Computed values

Q: What does TASK on r2SCAN geometries give for beryllium-doped c-BN (F-43m) (Be on 1.56% of B sites, 1.3×10²¹ Be atoms per cm³) (periodically repeated neutral dopants, lattice constants fixed at the undoped r2SCAN values, no SOC) (remark: not checked against measurements)?
A: The Fermi energy measured down from the top of the valence band in the dopant-free host with as many holes and a uniform neutralizing background is 0.207 eV.

Task: estimate the transition-state theory on rev-vdW-DF2//r2SCAN+rVV10 result for the etch step NF3(g) → F (on 1 Ni) + NF2 (on 1 Ni) (NF3 breaking its N-F bond) on (100)-oriented NiO with a clean surface (lateral cell area of 1.38 nm²) (remark: not checked against measurements; a spin crossing wasn't calculated; no Hubbard U).
Answer: log10 of the rate per vacant site in s⁻¹ for barrier crossing from the gas phase, 1 Torr and 600 °C 4.1

Task: estimate the HSE06 ΔSCF on r2SCAN+rVV10 geometries result for an O atom (bonded to H and C) of intact adsorbed HCOOH on clean (110)-oriented GaAs surface (coverage 0.74 × 10¹⁴ cm⁻²) (remark: not checked against measurements; less sure, as electrons probably drifted into a level that the hole pulls down).
Answer: O 1s CLS vs. gaseous HCOOH (O site bonded to H and C) -1.56 eV

Q: What does RPBE on rescaled rev-vdW-DF2 geometries give for Pd substituting for one Ni atom in the outermost layer of the ferromagnetic Ni(111) surface (remark: the same calculation in rev-vdW-DF2 missed its lab check on pure metals)?
A: The energy to replace one nickel atom with palladium, using solid palladium and ferromagnetic solid nickel as reservoirs is -0.28 eV and the segregation energy E$_{seg}$ with respect to the same type of site at a depth of 4.0 Å (negative if this site is favoured) is -0.50 eV.

Q: What does optB86b-vdW on r2SCAN geometries give for Y impurity in tungsten mononitride in No. 221 (Δμ$_{i}$ ≤ 0 and vacancy E$_{f}$ ≥ 0 as the only bounds on the rich limits, no limits from other compounds) (remark: not checked against measurements)?
A: The activation energy for interstitial diffusion at equilibrium under W-rich conditions, referenced to the most stable site is 6.37 eV and the activation energy for interstitial diffusion at equilibrium under N-rich conditions, referenced to the most stable site is 6.46 eV.

Task: estimate the HSE06-D3(BJ)//r2SCAN+rVV10 result for the reaction O-H* + O-GaMe2* → (O)2GaMe* + CH4 (later ligand exchange; following O-H* + GaMe3 → O-GaMe2* + CH4; the grafted Ga is bonded to one O and one OH of the surface) on Si(100)-2×1 surface with one OH and one H per dimer and all OH groups aligned on one side of the row (periodic cell with a 1.18 nm² cross section) (remark: not checked against measurements).
Answer: E(separated products) − E(initial state) -0.09 eV, reaction energy with the products still adsorbed -0.28 eV and desorption energy of the gaseous byproduct 0.19 eV

Q: What does rev-vdW-DF2 give for the surface reaction CH$_{3}$OH(ads) + F(ads) → CH$_{3}$O(ads) + HF(ads) on Ir(211) bearing 12.8 preadsorbed F per nm² (simulation cell of 1.09 nm² in the surface plane) (remark: not checked against measurements; the layer rearranges into a higher form than its reference, and a lower one may exist; an adsorbed state may be short-lived)?
A: The reaction energy for separately adsorbed reactants and products is 0.72 eV.

Task: estimate the harmonic transition-state theory on optB88-vdW//rev-vdW-DF2 result for the surface reaction CH$_{3}$CH$_{2}$I_ads → CH$_{2}$CH$_{2}$I_ads + H_ads on Ru(0001) with 4.9 × 10¹⁴ cm⁻² of preadsorbed C$_{2}$H$_{5}$ (simulation cell of 1.02 nm² in the surface plane) (remark: the same calculation in rev-vdW-DF2 missed its lab check on clean surfaces' barriers; an adsorbed state may be short-lived; the layer has a lower arrangement that the search missed; the barrier may be too high, as the path starts above the reactants' lowest state; the search may have missed a lower arrangement of the layer).
Answer: log10 of the backward rate constant in site⁻¹ s⁻¹ at 300 °C and unit coverages 8.1

Task: estimate the HSE06 result for a magnesium atom occupying an aluminum lattice site next to a magnesium atom occupying an aluminum lattice site in wurtzite aluminum nitride (lowest-energy structure taken separately for each charge) (remark: not checked against measurements).
Answer: E$_{f}$(strained) − E$_{f}$(unstrained) for q = -1 at E$_{F}$ = E$_{VBM}$, hydrostatic ΔV/V$_{0}$ = -1.5% 197 meV, E$_{f}$(strained) − E$_{f}$(unstrained) for q = -1 at E$_{F}$ = E$_{VBM}$, hydrostatic ΔV/V$_{0}$ = +1.5% -199 meV, formation energy at -2% (001) biaxial strain relative to the unstrained crystal, charge state -1, Fermi level at the valence band maximum 704 meV, formation energy at +2% (001) biaxial strain relative to the unstrained crystal, charge state -1, Fermi level at the valence band maximum -761 meV, E$_{form}$(ε = -1%) − E$_{form}$(ε = 0), uniaxial σ ∥ [100], q = -1, E$_{F}$ = E$_{V}$, lowest-energy orientation 129 meV and E$_{form}$(ε = +1%) − E$_{form}$(ε = 0), uniaxial σ ∥ [100], q = -1, E$_{F}$ = E$_{V}$, lowest-energy orientation -140 meV

Task: estimate the HSE06 result for a-In$_{2}$O$_{3}$ with interstitial O (mean over 5 sites with 3 In around the defect's anion, Fermi level at the conduction band minimum, against ½O2) (remark: a learned potential made the glass; not checked against measurements, and a related check on crystals missed).
Answer: E^f (q = -2) -0.03 eV

Q: What does DD-PBE0 on HSE06 geometries give for a vanadium atom occupying a lanthanum lattice site in hexagonal lanthanum(III) oxide (charge 0, spin 1, about C3v symmetry, nucleus: O with 1 V at 1.91 Å and 3 La at 2.51 to 2.57 Å, 1.91 Å from the atom with the most spin, mean of 3 alike)?
A: The a$_{iso}$(¹⁷O) is 2.75 MHz, the ¹⁷O dipolar hyperfine coupling T (A∥ = a$_{iso}$ + 2T) is -3.52 MHz, the eQV_zz/h at the ¹⁷O nucleus is 1.23 MHz and the net unpaired spin inside the atomic Voronoi polyhedron is 0.020 electrons.

Task: estimate the rev-vdW-DF2 result for the SiH$_{3}$Cl* → SiH$_{2}$Cl* + H* step on RhSi(011) with Si termination, MnP prototype, axes b < a < c, and 15.2 F per nm² preadsorbed (simulation cell of 1.58 nm² in the surface plane) (remark: this method missed its lab check on clean surfaces' barriers; the surface itself rearranges; the layer rearranges into a lower form than its reference; an adsorbed state may be short-lived; the layer has a lower arrangement that the search missed; counts from the reactant's rearranged layer; the top may be too high, as its layer is in a higher form than the reactant's; may include a further rebuilding of the surface; the layer is metastable; a lower path, on which other bonds change too, may exist; only an estimate, as no saddle converged; a reactant or product has no intact minimum).
Answer: activation energy from the adsorbed reactant 1.88 eV

Task: estimate the HISS result for the N_C defect near the polar-face SiO$_{2}$/4H-SiC interface (1.5 Å deep in 4H-SiC from interface 1, SiO$_{2}$ on the (0001) Si face, 4-fold Si-coordinated site) (remark: one site in one model; the same calculation in HSE06 missed its lab check).
Answer: effective electron correlation energy, U_eff, of the defect in charge state 0 0.51 eV

Task: estimate the r2SCAN+rVV10 result for a shorted capacitor of polar (Pca21) Hf0.5Zr0.5O2 (001) between W(110) electrodes (8 cation planes thick, ordered alloy, bcc W strained to fit the film, abrupt single-domain model, polarization counted from cubic fluorite, with Nb in place of the metal of the electrode's first plane at its top interface, polarized toward the top interface, planes counted from the interface that the polarization points away from) (remark: not checked against measurements).
Answer: mean cation Bader charge q$_{Bader}$ in cation plane 7 2.66 e and mean cation Bader charge q$_{Bader}$ in cation plane 8 2.16 e

Q: What does HSE06 give for interstitial Rh in beta-Si3N4 in P63/m (charge +1, spin 1, about S6 symmetry, nucleus: Rh with 6 N at 2.46 Å and 6 Si at 2.81 Å, part of the defect and with the most spin) (remark: transition-metal guests' couplings missed their lab check; the orbital term is left out, and may be large)?
A: The A$_{iso}$(¹⁰³Rh) is 74.0 MHz and the anisotropic ¹⁰³Rh hyperfine constant b (A∥ = a + 2b) is 8.18 MHz.

Task: estimate the HISS result for H_i in a-In-Ga-Mg-O (In:Ga:Mg = 1:1:1) (mean over sites, Fermi level at the conduction band minimum, against ½H$_{2}$) (remark: a learned potential made the glass; not checked against measurements; some of its traps are shallow in r2SCAN, and may ionise in a larger cell).
Answer: E^f (q = -1) 0.10 eV

Q: What does harmonic transition-state theory on optB88-vdW//rev-vdW-DF2 give for the reaction SiBr* + H* → HBr* + Si* on Si/Ti-terminated C54-TiSi2(131) (axes a < b < c) (remark: the same calculation in rev-vdW-DF2 missed its lab check on barriers; the saddle is mainly another motion than the bond's breaking)?
A: The log10 of the backward rate constant in site⁻¹ s⁻¹ at 300 °C and unit coverages is 12.3.

Q: What does RPBE on r2SCAN geometries give for silicon interstitial in amorphous Mo$_{2}$C (initially placed in the largest voids and relaxed, averaged over sites) (remark: the same calculation in r2SCAN missed its lab check; a learned potential made the glass; other atoms move most in some hops; some hops don't start from their lowest state; single hops understate the barrier to diffusion)?
A: The lowest single-hop migration barrier is 1.05 eV and the insertion energy at the transition state of the easiest hop, with respect to bulk Si is 1.53 eV.

Task: estimate the r2SCAN ΔSCF result for an aluminum atom occupying an yttrium lattice site next to a germanium atom occupying an yttrium lattice site in C-type yttrium(III) oxide (charge +1, on the Y site with 6 O at 2.28 Å and the Y site with 6 O at 2.25 to 2.33 Å, atom: Al with 5 O at 1.84 to 2.05 Å, part of the defect) (remark: such values missed their lab check, which had only other elements).
Answer: Al 2p core-level binding energy shift relative to substitutional Al on the Y site in charge state 0 0.20 eV, initial-state term of ΔE$_{B}$(Al 2p) (reference: Al on the Y site, defect charge 0) 0.27 eV and Al 2p XPS shift due to final-state effects (referenced to aluminum substituting for yttrium in the 0 charge state) -0.07 eV

Task: estimate the r2SCAN+rVV10 result for WCl$_{5}$ adsorbed on the hydroxylated (010) surface of β-Ga$_{2}$O$_{3}$ bearing 5.8 terminal OH/nm² and 5.8 bridging OH/nm² (adsorbed as the whole molecule, 0.73 per square nanometre) (remark: not checked against measurements; a bond of the surface opens).
Answer: adsorption energy, negative when adsorption is favourable -2.64 eV

Task: estimate the PBEsol on r2SCAN geometries result for iridium interstitial in amorphous La$_{2}$Si$_{2}$O$_{7}$ (q = +1, midgap Fermi level, mean over the most stable site in each supercell) (remark: not checked against measurements; a learned potential made the glass).
Answer: solution energy referenced to bulk Ir 3.08 eV and solution energy relative to a free Ir atom -5.30 eV

Task: estimate the HSE06 result for interstitial H near the HfO$_{2}$/GaN(0001) interface (HfO$_{2}$ on N-face GaN(000-1), interface 2, 0.1 Å deep in the GaN, 1 N neighbours for q = +1, 3 Hf for q = -1) (remark: one site in one model; includes a wider rearrangement of the stack; not converged with the cell's size; this method missed its lab check; includes rebonding).
Answer: 1D configuration coordinate offset ΔQ, charge states +1/-1 42.3 amu^½ Å

Task: estimate the HSE06 result for a gallium monovacancy next to a hydrogen interstitial in wurtzite gallium(III) nitride (spin magnetic moments of 2 and 1 μB in charge states 0 and -1, respectively) (remark: the spin is unsure; the carrier moves to other atoms on the way, and a lower barrier may exist; the carrier changes its orbital on the way; such barriers missed their lab check, and real ones can be far lower).
Answer: classical hole capture barrier at charge -1 from the configuration coordinate diagram 0.81 eV and Marcus barrier for valence-band hole capture by the -1 charge state 0.28 eV

Task: estimate the TASK on r2SCAN geometries result for Mg-doped InAlP$_{2}$ (P-4m2, 1.4×10²¹ cm⁻³, 12.5% of In sites substituted) (chemically ordered alloy, periodic neutral impurities, r2SCAN lattice of the undoped host, spin-orbit coupling neglected) (remark: not checked against measurements).
Answer: ε$_{v}$ − ε$_{F}$ 0.268 eV and depth of the Fermi level below the CBM 2.896 eV